Computed values

Task: estimate the DFT (PBEsol) result for Si diffusion along the coincident-site Rh(111)/TaN(0001) heterointerface (Ta-terminated, WC-type TaN) (16:13 lattice match, 13.9° rotation, strains of 1.5% and 1.5% in TaN) (remark: the same calculation in r2SCAN missed its lab check; an idealized interface; may depend on the cell's width; metastable, as the host can rebuild around the defect).
Answer: energy of the Si_Rh–v_Rh pair above the most favourable Si configuration there 1.30 eV